First-principles data

the gas-phase reaction In(hmds)3 → In(hmds)2 + hmds, hmds: bis(trimethylsilyl)amido by r2SCAN-D4//PBE0-D3(BJ) (remark: not checked against measurements) → bond dissociation enthalpy at 298 K 314.0 kJ/mol
restructured amorphous InGaZnO4 bearing OH groups, of which 5.2 per nm² have been replaced with bromine, surface area of 1.16 nm² per cell by rev-vdW-DF2//r2SCAN+rVV10 (remark: a rebuilt layer, which a real surface needn't reach; one patch of a glass that a learned potential made) → shift of the vacuum level from the unmodified surface (against the potential deep in the slab) 0.92 eV
aluminum nitride (AlN) in P6_3mc, wurtzite-type, shear along [1-100] on (0001) superimposed on a constant 4 GPa hydrostatic pressure, other stresses relaxed, stress and strain excluding the hydrostatic preload by r²SCAN → stiffness of the softest long-wavelength acoustic wave (at 24.5% shear strain) 22.8 GPa
extra Ga atom in OSG (SiCOH) in which one quarter of the bridges are CH2, most stable site in each amorphous cell, cell-averaged by PBEsol on r2SCAN geometries (remark: not checked against measurements; the glass is a bond-switching model; inside a band) → transition level above valence band (+3/+1) -0.42 eV
SiF2I* → SiF2* + I* on the Si/Ti-terminated C54-TiSi2(131) surface (lattice parameters a < b < c) by RPBE//rev-vdW-DF2 (remark: not checked against measurements) → reaction energy (each species adsorbed separately) -0.54 eV
the reaction CH2C* → CHC* + H* on Co/Si-terminated CoSi2(110) by harmonic transition-state theory on r2SCAN+rVV10//rev-vdW-DF2 (remark: the same calculation in rev-vdW-DF2 missed its lab check on barriers) → log10 of the forward rate constant in s⁻¹ (200 °C) 4.2, log10 of the forward rate constant in s⁻¹ (300 °C) 5.8, log10 of the forward rate constant in s⁻¹ (400 °C) 6.9, log10 of the backward rate constant in s⁻¹ (300 °C, per site at unit coverages) 5.8
titanium nitride (TiN) in Fm-3m, V_Ti–He complex by RPBE on rescaled r2SCAN geometries (remark: not checked against measurements) → log10 of the vacancies per host atom needed to trap half of the He (100 °C) -51.7, log10 of the vacancies per host atom needed to trap half of the He (400 °C) -28.8, log10 of the vacancies per host atom needed to trap half of the He (800 °C) -18.2
pseudomorphic Al overlayer on Re(0001) by r2SCAN+rVV10 (remark: this method missed its lab check on wetting) → energy per atom to add monolayer 1 from the unstrained bulk metal (negative if it wets) -0.99 eV, energy per atom to add monolayer 2 from the unstrained bulk metal -0.13 eV, energy per atom to add monolayer 3 from the unstrained bulk metal 0.07 eV, change in surface energy from the first monolayer, against the bulk metal -2.42 J/m², binding energy per atom of the first monolayer against free atoms (positive if bound) 4.73 eV, energy per atom to bury the first monolayer under the substrate's top layer 0.86 eV
the reaction cyclo[CCCH2CH2CCCHCH]* → CCH2CH2CCCHCHC* on Ru(0001) by rev-vdW-DF2 (remark: this method missed its lab check) → activation barrier from the adsorbed reactant 0.52 eV
4H-SiC in P63mc, interstitial F, 4H polytype, charge -1, no free-carrier scattering, 1e20 defects/cm³, averaged over directions by HSE06 (partly with r2SCAN force constants) + T-matrix and Boltzmann transport (remark: the same calculation in r2SCAN missed its lab check on dopants that give free carriers; the defect's scattering is probably a little low; from a small supercell, whose images affect the defect strongly) → lattice thermal conductivity at 300 K (free paths limited by boundaries to 20 nm) 28.1 W/(m K), lattice thermal conductivity at 300 K (free paths limited by boundaries to 100 nm) 69.3 W/(m K), lattice thermal conductivity at 300 K (free paths limited by boundaries to 1000 nm) 157 W/(m K)
bare bixbyite In2O3(111), ligand transfer O* + SiF4 → O-SiF3* + F*, which hands F to a top In atom (originally bonded to 5 O), 1.78 nm² cell by r2SCAN+rVV10 → zero-point correction to the adsorption energy before reaction 0.03 eV
product complex in the Zr(SiHCl2)Cl3 + HCl silylation channel of the gas-phase ZrCl4 + SiH2Cl2 reaction, multiplicity = 1 by ωB97X-D3(BJ) → H-Cl distance (bond that the reaction forms) 1.30 Å, H-Cl Mayer bond order (bond that the reaction forms) 0.88